According to HISS, a nickel-for-palladium substitution (Ni_Pd) in B20 PdAl (1 in 16) has an electronic density of states near the Fermi level (within about 0.4 eV) of 0.224 states/eV per atom. According to LDA, Ta3WC3 (R3m) has an electronic density of states near the Fermi level (within about 0.4 eV) of 0.401 states/eV per atom.